a dielectric-dependent hybrid+SOC predicts that SrGeO3/SrTiO3 on SrTiO3(001) (remark: this method failed a lab check: barrier for electrons) has a ΔE_c (SrTiO3 relative to SrGeO3) of 1.38 eV.
r²SCAN+rVV10 with HSE06 band edges predicts that Fm-3m MgO(100) on Pbam PbZrO3(001) has a ΔE_v (MgO relative to PbZrO3) of -0.520 eV and a ΔE_c (MgO relative to PbZrO3) of 2.64 eV.